formula & space group & system & theory & remark & result \\
\hline
TiC & Fm-3m & - & r²SCAN & - & average Bader charge of Ti 1.76 e; average Bader charge of C -1.76 e \\
amorphous indium zinc oxide with an atomic In:Zn ratio of 1:3 & - & Zn atom (with a share of the trapped electrons; neighbours O at 1.99, 2.04 and 2.05 Å; nearest metal Zn at 2.37 Å; 2.03 Å from the defect) at interstitial H (charge -1; as a hydroxyl; nearest metals Zn at 2.0 Å, Zn at 2.2 Å, Zn at 2.6 Å, In at 2.6 Å and Zn at 2.7 Å) & r2SCAN ΔSCF & not checked against measurements; a learned potential made the glass; it may ionize in a larger cell; metals trap two of the electrons, and in HSE06 such forms are almost never as stable as charge +1; without the cell's charged background, about 0.2 eV higher per unit of positive charge & Zn 2p chemical shift in binding energy, referenced to the average of all Zn sites in the defect-free film -0.38 eV \\
Al$_{0.25}$Ga$_{0.75}$N capped with Si$_{3}$N$_{4}$ on its polar surfaces & - & N atom (bonded to 1 H at 1.01 Å and 2 Si at 1.68 to 1.72 Å; 3.6 Å from the defect's centre; 3.2 Å into the amorphous Si3N4 from the interface at the metal face (0001) of Al0.25Ga0.75N) at an N vacancy (charge +1; 3.4 Å into the amorphous Si3N4 from the interface at the metal face (0001) of Al0.25Ga0.75N) in a stack & HSE06 ΔSCF & atoms' shifts narrowly missed their lab check; one small model of the interface & ΔBE (N 1s, same atom, with defect minus without) 0.31 eV \\
wurtzite AlN & P63mc & Mn migration by the interstitial mechanism, path: the lowest for long-range travel within one plane, charge +2 & HSE06 & not checked against measurements & E$_{m}$ 1.31 eV; volume of migration, defined as +∂E$_{m}$/∂p 2.1 Å3 \\
SiO$_{2}$ over Si$_{3}$N$_{4}$ & - & N atom (bonded to 3 Si at 1.71 to 1.78 Å; 3.4 Å from the defect's centre; 3.7 Å into the amorphous Si3N4 from the interface) at an N vacancy (charge -3; 5.8 Å into the amorphous Si3N4 from the interface) in a stack & HSE06 ΔSCF & atoms' shifts narrowly missed their lab check; one small model of the interface; atoms move off their sites; not converged with the cell's size & ΔBE (N 1s, same atom, with defect minus without) -1.67 eV \\
gaseous (2,4-dimethylpentadienyl)(ethylcyclopentadienyl)ruthenium (Ru(EtCp)(dmpd)) & - & C atom (bonded to 2 H and 2 C), single molecule in vacuum & r2SCAN ΔSCF on r2SCAN+rVV10 geometries & its lab check passed, but lacked some of these elements & E$_{B}$(C 1s) (E$_{vac}$ = 0, calibrated to one experimental line) 290.51 eV; ΔBE(C 1s) vs. gas-phase CH$_{4}$ (reference C bonded to 4 H) -0.33 eV; ΔBE_initial(C 1s) vs. C bonded to 4 H in CH$_{4}$(g) 0.74 eV; final-state contribution to the C 1s core-level shift relative to C bonded to 4 H in gas-phase CH$_{4}$ -1.07 eV \\
4H-SiC & - & K dopant on a C site, at the 2b Wyckoff position with 4 Si nearest neighbours, average distance 1.88 Å & DD-RSH-CAM & - & (-1/-2) charge transition level above the VBM 2.93 eV; (-1/-2) charge transition level below the CBM 0.41 eV \\
quartz (SiO$_{2}$) & P3$_{2}$21 & As dopant on a Si site next to a Ge dopant on a Si site, charge 0, spin 1/2, about C1 symmetry, nucleus: As with 4 O at 1.73 to 1.86 Å, part of the defect and with the most spin & r2SCAN on HSE06 geometries & this charge is never the stable one; the isotropic part lacks core polarization; in a test radical the isotropic part was over 25% off the all-electron value & isotropic part of the ⁷⁵As hyperfine interaction 3808 MHz; ⁷⁵As dipolar hyperfine coupling A$_{dip}$ (A∥ = A$_{iso}$ + 2A_dip) 76.2 MHz \\
pristine TiN(100) & - & N atom (bonded to 3 C, and to Ti of the surface) of intact adsorbed NMe3, areal coverage of 0.86 per square nanometer & PBEsol ΔSCF on r2SCAN+rVV10 geometries & its lab check passed, but had no case like this; the hole is probably overscreened in this small cell & E$_{B}$(N 1s) (E$_{F}$ = 0, calibrated to one experimental line) 401.41 eV; N 1s chemical shift referenced to the substrate's own N 1s line 3.97 eV \\
hydrogen-terminated silicon (100) (2×1, one hydrogen per dimer atom) compared to amorphous SiO$_{2}$ with 4.1 OH groups per square nanometer & - & initial uptake of AsH3 with no inhibitor, precursor partial pressure 10 Pa & transition-state theory on ωB97M-V//r2SCAN+rVV10 (no better than guessing on published processes) & r2SCAN+rVV10 missed its lab check on sticking probabilities; first steps on ideal surfaces, not a film's selectivity; one patch of a glass that a learned potential made; the limits are for a further step that takes 1 s or no time; the slab has a lower form; this approach missed its lab check on selectivity & lower-limit uptake-rate ratio of hydrogen-passivated silicon to SiO$_{2}$ at 400 °C (log10 scale) 1.5; lower-limit uptake-rate ratio of hydrogen-passivated silicon to SiO$_{2}$ at 500 °C (log10 scale) 1.3; lower-limit uptake-rate ratio of hydrogen-passivated silicon to SiO$_{2}$ at 600 °C (log10 scale) 0.9; upper limit of log10 selectivity (ratio of uptake rates) for H-terminated Si over SiO$_{2}$ at 400 °C 4.8; upper limit of log10 selectivity (ratio of uptake rates) for H-terminated Si over SiO$_{2}$ at 500 °C 4.2; upper limit of log10 selectivity (ratio of uptake rates) for H-terminated Si over SiO$_{2}$ at 600 °C 3.5 \\
gaseous HCNH⁻ & - & anion of: iminomethyl radical & ωB97M-V//ωB97X-D3(BJ) & - & ground state multiplicity M 1 \\
a single Cu adatom at an A step (with a square microfacet), with Zn in every second site of its edge, of Cu(111) & - & - & r2SCAN+rVV10 & this method missed its lab check on barriers; the added element's arrangement is assumed & energy barrier for adatom hops across the upper terrace 0.063 eV; step-edge diffusion barrier (hopping along the step's foot) 0.355 eV; step-descent barrier by hopping, from the upper step edge 0.616 eV; ΔE$_{ES}$ for the hopping mechanism, E$_{TS}$(descent) − E$_{TS}$(terrace) 0.546 eV; descent saddle-point energy for the exchange mechanism, relative to the upper-edge adsorption site 0.288 eV; step-edge (Ehrlich–Schwoebel) barrier for interlayer exchange, descent saddle minus terrace saddle 0.218 eV \\
amorphous indium zinc oxide with an atomic In:Zn ratio of 1:5 & - & O atom (bonded to 1 In and 2 Zn; 3.12 Å from the defect) at interstitial H (charge +1; as a hydroxyl; nearest metals Zn at 2.5 Å, Zn at 2.5 Å, Zn at 2.5 Å, Zn at 2.6 Å and Zn at 2.7 Å) & LAK on r2SCAN geometries & such values missed their lab check; a learned potential made the glass & ¹⁷O quadrupolar coupling constant C_Q 4.68 MHz \\
one Pb atom on free-standing pristine monolayer 1T-HfSe2 & - & at the transition state for passing through & r2SCAN+rVV10 & - & structural deformation energy of the sheet 4.22 eV \\
Si & - & Al-vacancy complex, charge state -1, total spin 1, approximate point group D3d & r2SCAN on HSE06 geometries & the ground state is unsure & net unpaired spin on all aluminum atoms combined 0.01 electrons; net unpaired spin on all silicon atoms combined 1.99 electrons \\
gas-phase reaction Mo(CO)5(N2) → Mo(CO)5 + N2 & - & - & PBE0-D3(BJ) & - & reactant Mo-N distance to the leaving group 2.138 Å; total Mayer-Wiberg bond order to the leaving ligand 0.44; relaxed bond stiffness (inverse compliance) of the bond being cleaved 125 N/m; QTAIM charge of the leaving ligand in the reactant -0.16 e; D$_{e}$ (frozen fragment geometries) 97 kJ mol⁻¹ \\